Calculated properties

BBB adsorbed on the Al/Rh-terminated RhAl(110) surface
functional: rev-vdW-DF2
nearest surface Rh distance from adsorbate B: 1.97 Å
nearest surface Al distance from adsorbate B: 2.25 Å
r_max(B–B), adsorbate-internal bonds: 1.62 Å

BHN(C(CH3)(NCH3))(CH3) on a (111)-oriented Rh surface
functional: rev-vdW-DF2
remark: some starts fell apart, so it may be short-lived
nearest surface Rh distance from adsorbate B: 2.07 Å
nearest surface Rh distance from adsorbate H: 1.77 Å
nearest surface Rh distance from adsorbate N: 2.06 Å
nearest surface Rh distance from adsorbate C: 2.09 Å
r(B–H) within the adsorbate: 1.35 Å
r(B–N) within the adsorbate: 1.47 Å